DFT results

formula & space group & functional & net spin moment [μB/atom] \\
\hline
tetragonal As1 C1 Ni8 & P4/mmm, No. 123 & DFT-r2SCAN & 0.21 \\